Computed values

Formula	System	Functional	Remark	Energy barrier for permeation from the gas phase to the highest saddle point on the most favourable path through the glass [eV]	Migration energy Em (deepest site to the peak of the lowest-barrier path across the glass) [eV]	Permeation-barrier zero-point correction ΔE_ZPE [eV]
amorphous SiO₂ (densified)	one Xe atom, at one cell's limiting aperture, a ring window of 9 Si and 9 O atoms, centered 1.64 Å from the closest atom of the undeformed glass, nearest contact Xe–O 2.68 Å	r2SCAN+rVV10	not checked against measurements; the glass is a bond-switching model	4.49	3.71	0.02